Computed values

Formula & Space group & System & experiment & Method & Result \\
\hline
zincblende magnesium selenide & - & under biaxial strain of -1.2% in the (111) plane & unstrained MgSe (rock salt, Fm-3m): refractive index = 2.44 (at 589 nm); unstrained MgSe (rock-salt, Fm-3m): electronic permittivity = 5.95 & r2SCAN+D3(BJ) & mean electronic dielectric constant ε∞ 4.251; directionally averaged long-wavelength refractive index 2.062; signed birefringence (nε − nω) 0.005 \\
Ru4NiAl5 & P4/mmm & - & - & optB88-vdW & cell volume per atom 13.3 A^3/atom \\